Compound	Symmetry	System	Functional	Remark	Result
SrTiO$_3$ (perovskite)	-	(110) film clamped to the lattice of SrRuO3, space group Cc, pseudocubic axes a ≤ b, single domain at 0 K and fixed strain	r²SCAN+rVV10 with PBEsol's Born charges and ε∞	this method missed its lab check; a very soft mode makes the permittivity uncertain normal to the film; functionals disagree over twofold along one direction; functionals disagree on how polar it is; the cell is polar, so this may be a frozen ferroelectric's response; its symmetry isn't settled; omits the quantum motion that keeps real SrTiO3 non-polar	smallest principal static dielectric constant ε$_s$,min 176; intermediate principal static dielectric constant 458; ε$_{static}$ (largest eigenvalue) 570
gas-phase dissociative ionization e⁻ + MoCpCl2 → MoCpCl⁺ + Cl + 2 e⁻	-	-	PBE0-D3(BJ)//ωB97X-D3(BJ)	not checked against measurements	thermodynamic threshold (T = 0 K) 10.41 eV
the reaction CNH* → CN* + H* on Mo/N-terminated β-Mo2N(001)	-	-	optB88-vdW//rev-vdW-DF2	the same calculation in rev-vdW-DF2 missed its lab check; the program warned about an electronic state	reaction barrier measured from the adsorbed reactant 0.83 eV
O interstitial in amorphous Ga$_2$O$_3$	-	site that at defect charge 0 hosts a peroxo group, with two O–Ga bonds of 1.92 and 2.08 Å from one O and two of 1.89 and 2.10 Å from the other	HSE06 (relaxed in HSE06)	a learned potential made the glass; not checked against measurements, and a related check on crystals missed; one site in one model; includes a lasting rearrangement of the glass	U_eff -0.53 eV
the reaction N(CH3)2* → CH3NCH2* + H* on Si-terminated TaSi2(10-12)	-	-	rev-vdW-DF2	-	carbon-hydrogen distance in the activated complex (bond being broken) 1.66 Å; abs(ν$_{imag}$) at the TS, rigid slab 875 cm-1; q$_{Bader}$(ads) at the TS -1.17 e; zero-point energy contribution to the forward activation barrier -0.23 eV
non-crystalline In–Ga–Zn oxide with [In]:[Ga]:[Zn] = 3:1:1	-	In atom (bonded to 5 O and 1 H; to 6 O without the defect; 1.91 Å from the defect) at an O vacancy holding one H (charge -1; as H on metal; the missing O was bonded to 2 In and 1 Zn; nearest metals In at 1.6 Å, In at 2.1 Å, In at 2.2 Å, Zn at 2.6 Å and Zn at 3.1 Å)	r2SCAN meta-GGA	not checked against measurements; a learned potential made the glass; it may ionize in a larger cell; metals trap two of the electrons, and in HSE06 such forms are almost never as stable as charge +1; without the cell's charged background, about 0.2 eV higher per unit of positive charge; with the core hole its sign may differ	initial-state In 1s binding energy relative to the average for indium in the defect-free film 0.24 eV; In 1s binding energy shift in the initial-state approximation, relative to the same atom without the defect 0.31 eV
non-crystalline In–Ga–Zn oxide with [In]:[Ga]:[Zn] = 1:3:6	-	Ga atom (with a share of the trapped electrons; neighbours O at 1.86, 1.89 and 1.91 Å; nearest metal Ga at 2.50 Å; 1.34 Å from the defect) at an O vacancy (charge 0; the missing O was bonded to 2 Ga and 1 Zn; nearest metals Ga at 1.3 Å, Ga at 1.7 Å, Zn at 2.3 Å, Ga at 3.1 Å and Zn at 3.1 Å)	r²SCAN ΔSCF	not checked against measurements; a learned potential made the glass	Ga 2p BE shift vs. mean Ga BE of the defect-free film -0.33 eV
Ni(111) slab, initially bare, with H surface coverage of 14.4 atoms per square nanometre	-	removal of one surface atom as Ni(g), periodic surface cell, 0.62 nm² in area	RPBE//r²SCAN+rVV10	not checked against measurements; an upper bound; its electronic state is in doubt	lowest removal energy found among the sites, with any ligands supplied by the surface 4.96 eV
BaNb4O6	P4/mmm	r2SCAN structure	DFT (PBEsol)	-	mean Fermi velocity v$_F$ 5.07 ×10⁵ m/s
amorphous InGaZnO$_4$ cooled from the melt at 270 K/ps	-	O atom (neighbours Ga at 1.83 Å (which has 4 O), Zn at 2.07 Å (4 O), Zn at 2.07 Å (3 O), In at 2.14 Å (6 O); 3.06 Å from the defect) at an O vacancy (charge +2; the missing O was bonded to 1 In, 1 Ga and 1 Zn; nearest metals Zn at 2.1 Å, In at 2.5 Å, Ga at 3.0 Å, Ga at 3.1 Å and Ga at 3.5 Å)	r²SCAN ΔSCF	not checked against measurements; a learned potential made the glass; without the cell's charged background, about 0.2 eV higher per unit of positive charge	O 1s BE shift vs. mean O BE of the defect-free film 0.52 eV
non-crystalline In–Ga–Zn oxide with [In]:[Ga]:[Zn] = 10:1:1	-	O atom (bonded to 2 In and 1 Ga; 3.79 Å from the defect) at interstitial H (charge -1; as a hydroxyl; nearest metals Zn at 2.3 Å, Ga at 2.4 Å, In at 2.6 Å, In at 2.6 Å and In at 2.9 Å)	HSE06 on r²SCAN geometries	such values missed their lab check; a learned potential made the glass; it may ionize in a larger cell; metals trap two of the electrons, and in HSE06 such forms are almost never as stable as charge +1; includes a lasting rearrangement of the glass	C_Q(¹⁷O) 6.09 MHz
amorphous Si$_3$N$_4$ with 4.3×10¹⁴ cm⁻² NH$_2$ and 4.3×10¹⁴ cm⁻² NH	-	reaction [C2H2O2]H* + RuO4 → [C2H2O2]ORuO2(OH)* at a full inhibitor layer of acetic acid (bound by AcOH + NH2* → C2H3O2* + NH3; 4.3 per nm²), 1.16 nm² slab cell, gas phase at 10 Pa	transition-state theory on rev-vdW-DF2//r²SCAN+rVV10	not checked against measurements; from a constrained structure, not a true saddle; its edge-sharing tetrahedra may be unusually reactive; one patch of a glass that a learned potential made; the slab has a lower form; with estimated vibrations	base-10 logarithm of the per-site net rate in s⁻¹ at 150 °C, assuming no competing reactions -7.0; base-10 logarithm of the per-site net rate in s⁻¹ at 250 °C, assuming no competing reactions -6.1; base-10 logarithm of the per-site net rate in s⁻¹ at 350 °C, assuming no competing reactions -7.0
5-atom Cu cluster on the Ir(111) surface	-	best structure from the search, no reaction with the substrate	r²SCAN+rVV10	this method missed its lab check	island binding energy per atom with respect to well-separated adatoms (> 0 if bound) 0.28 eV; energy required to detach a single atom from the cluster onto the bare surface as an isolated adatom 0.45 eV; per-atom energy with the bulk metal as zero 0.20 eV; energy released per atom on forming the adsorbed cluster from free gas-phase atoms (positive if exothermic) 3.93 eV; fragmentation energy into adsorbed clusters of 3 and 2 atoms 0.62 eV
quartz (silica)	P3$_2$21	F$_{O}$–Ge$_{Si}$, charge +1, atom: O with 1 Si at 1.65 Å and 1 Ge at 1.70 Å, 1.7 Å from the defect	HSE06 ΔSCF on r²SCAN geometries	such values missed their lab check	binding-energy shift of the O 1s photoemission peak from its position in the defect-free material 1.46 eV
amorphous In-Zn mixed oxide with a molar In-to-Zn ratio of 1:3	-	O atom (bonded to 1 In and 3 Zn; 3.33 Å from the defect) at an O vacancy holding two H (charge +2; as one H on metal and a hydroxyl; the missing O was bonded to 2 In and 2 Zn; nearest metals Zn at 1.8 Å, Zn at 2.3 Å, In at 2.5 Å, In at 2.6 Å and Zn at 2.8 Å)	r2SCAN meta-GGA	not checked against measurements; a learned potential made the glass; without the cell's charged background, about 0.2 eV higher per unit of positive charge; with the core hole its sign may differ	initial-state O 1s binding energy relative to the average for oxygen in the defect-free film -0.37 eV; O 1s binding energy shift in the initial-state approximation, relative to the same atom without the defect 0.15 eV
CaAuBi	F$\bar{4}$3m	r2SCAN-optimized geometry	LAK	without dispersion, so weakly bound layers or chains may lie too far apart	ρλ at constant λ 137 ×10⁻¹⁶ Ω m²
loss of one F atom from adsorbed SiH$_2$F to the surface, forming SiH$_2$* and F*, on Si-terminated Mo$_5$Si$_3$(110)	-	-	rev-vdW-DF2	-	fluorine-silicon distance in the activated complex (bond being broken) 2.62 Å; abs(ν$_{imag}$) at the TS, rigid slab 113 cm-1; q$_{Bader}$(ads) at the TS -0.89 e; zero-point energy contribution to the forward activation barrier -0.05 eV
polar o-phase (Pca21) ZrO$_2$ (111) layer between two grounded Cu (111) contacts	-	film: 6 cation layers, single domain, electrodes: FCC Cu strained to film, interfaces: abrupt, polarization reference: cubic fluorite	PBEsol with a finer k-mesh on r²SCAN+rVV10 geometries	the same calculation in HSE06 missed its lab check; the electrode is strained by up to 5.3%	φ$_{Bn}$ at the interface where P points from the electrode into the film 1.29 eV; conduction-band offset from the electrode Fermi level (P toward the interface) 1.15 eV; hole barrier Φ$_h$ at the interface with negative bound polarization charge 2.55 eV; hole injection barrier at the electrode to which the polarization points 2.69 eV
a-HfO$_2$ slab with 6.7 surface OH per nm²	-	reaction imidazole → N2C3H3* + H* (by N-H scission), 1.19 nm² slab cell, gas phase at 10 Pa	transition-state theory on optB88-vdW//r²SCAN+rVV10	r2SCAN+rVV10 missed its lab check on sticking probabilities; one patch of a glass that a learned potential made; the product can fall back, so it assumes a further step that takes 1 s; with estimated vibrations	base-10 logarithm of the per-site net rate in s⁻¹ at 150 °C, assuming no competing reactions -7.8; base-10 logarithm of the per-site net rate in s⁻¹ at 250 °C, assuming no competing reactions -6.6; base-10 logarithm of the per-site net rate in s⁻¹ at 350 °C, assuming no competing reactions -7.3; base-10 logarithm of the per-site net rate in s⁻¹ at 450 °C, assuming no competing reactions -8.2
gas-phase dissociation HNEt2 → NEt2 + H	-	parent molecule: diethylamine	B2GP-PLYP-D3(BJ)//ωB97X-D3(BJ)	not checked against measurements	bond strength (BDE, 0 K) 3.87 eV
reaction cyclo[CH$_2$CH$_2$CH$_2$CH$_2$CH$_2$]* → cyclo[CH$_2$CH$_2$CH$_2$CH$_2$CH]* + H* on Si-terminated NiSi$_2$(111)	-	-	RPBE//rev-vdW-DF2	not checked against measurements	surface reaction energy ΔE, each adsorbate in its own cell -0.15 eV
α-AlF3	R-3c	Sn on Al's site	r2SCAN meta-GGA	-	unpaired electron count at charge +1 0.0; unpaired electron count at charge 0 1; unpaired electron count at charge -1 0.0; local magnetic moment on the Sn atom in charge state 0, within its PAW sphere 0.48 μ_B
clean Mo(110) vs. amorphous SiO$_2$ with 4.1 OH/nm²	-	initial uptake of (diisopropylamino)silane after the inhibitor aniline (100 Pa; a layer with a one-molecule gap in each cell wherever it stays), under 10 Pa of precursor	transition-state theory on r²SCAN+rVV10 (no better than guessing on published processes)	this method missed its lab check on sticking probabilities; first steps on ideal surfaces, not a film's selectivity; one patch of a glass that a learned potential made; the reference surface relaxed to a lower form; the slab has a lower form; this approach missed its lab check on selectivity; uptake on Mo(110) may be too high	base-10 logarithm of the uptake rate on Mo(110) relative to SiO$_2$ at 150 °C 0.0; base-10 logarithm of the uptake rate on Mo(110) relative to SiO$_2$ at 250 °C 0.4; base-10 logarithm of the uptake rate on Mo(110) relative to SiO$_2$ at 350 °C 1.2
reaction Ru(dmbd)* → Ru(CH3C(CH)C(CH2)CH3)* + H* on Ru/Si-terminated CsCl-type RuSi(110)	-	dmbd: 2,3-dimethylbutadiene	harmonic transition-state theory on RPBE//rev-vdW-DF2	-	log10 k$_{fwd}$ (s⁻¹) at 200 °C 1.1; log10 k$_{fwd}$ (s⁻¹) at 300 °C 3.2; log10 k$_{fwd}$ (s⁻¹) at 400 °C 4.6; log₁₀(k_−1/s⁻¹), reverse step, per site with θ = 1 for each reacting adsorbate, T = 300 °C 8.7
3C-SiC (F-43m) with In on 3.12% of the C sites (1.5×10²¹ cm⁻³)	-	periodic array of neutral dopants, at the undoped r2SCAN lattice, no spin-orbit coupling	LAK on r²SCAN geometries	not checked against measurements	E$_V$(doped) − E$_V$(undoped) with the host cores aligned -0.275 eV; valence-band-edge spectral weight after doping 80 %; atom-projected weight of In at the valence band edge E$_V$ 1.7 %; E$_v$(minority spin) − E$_v$(majority spin) 0.028 eV
amorphous In-Zn mixed oxide with a molar In-to-Zn ratio of 5:1	-	In atom (bonded to 6 O at 2.07 to 2.27 Å), defect-free quenched configuration #2	HSE06 on r²SCAN geometries	such values missed their lab check, which had only other elements; a learned potential made the glass	¹¹⁵In quadrupolar coupling constant C_Q -220 MHz
adsorbate-free Al(100)	-	recoil ejection of Al from the surface, kick 25° from the outward normal at a random open azimuth to the Al atom, which has 8 Al-Al bonds to the surface and is outermost, 1.27 nm² cell at 0 K, one trajectory after a recoil of 5.666 eV	r²SCAN molecular dynamics	-	Al kinetic energy perpendicular to the surface at 9.88 fs 4.37 eV; Al kinetic energy perpendicular to the surface at 18.82 fs 3.99 eV; Al kinetic energy perpendicular to the surface at 28.19 fs 3.58 eV; Al kinetic energy perpendicular to the surface at 38.02 fs 3.11 eV; Al kinetic energy perpendicular to the surface at 50.18 fs 2.50 eV; Al kinetic energy perpendicular to the surface at 61.33 fs 1.97 eV
gaseous MoF5(NHtBu)⁺	-	doublet, cation of: (tert-butylamido)pentafluoromolybdenum	ωB97X-D3(BJ)	the ion is at best metastable	distance from the Mo centre to the nearest ligand F atom 1.782 Å; longest centre–ligand distance r$_{max}$(Mo–F) 1.803 Å; Mo–N distance 2.157 Å; narrowest F–Mo–F angle 88 deg; largest angle subtended at Mo by two F atoms 166 deg; F-Mo-N bond angle (min.) 81 deg
sapphire (alumina)	-	P$_{Al}$ defect, charge -1, spin 1/2, about C3 symmetry, nucleus: P with 3 O at 1.88 to 1.90 Å, part of the defect and with the most spin	HSE06 hybrid DFT	-	spin-up minus spin-down electron count in the atom's Voronoi cell 0.680 electrons; p contribution to the site's PAW-sphere spin magnetisation 0.466 electrons; d-projected spin magnetization within the atom's PAW sphere 0.017 electrons
amorphous In-W-Zn oxide (In:W:Zn = 3:1:2)	-	-	HISS	a learned potential made the glass; not checked against measurements; larger cells give narrower gaps	computed E$_g$ including tail states 3.80 eV
chromium–hafnium neutral-atom pair in isolation	-	minimum-energy electronic state among those found	scalar-relativistic r²SCAN	-	energy of the second-lowest electron configuration found relative to the lowest at r = 1.6 Å 0.44 eV; energy of the second-lowest electron configuration found relative to the lowest at r = 1.8 Å 0.32 eV; energy of the second-lowest electron configuration found relative to the lowest at r = 2 Å 0.02 eV
La$_2$Cu$_2$In	P4/mbm	r2SCAN-optimized geometry	r²SCAN + spin-orbit coupling	-	mean Fermi velocity v$_F$ 4.01 ×10⁵ m/s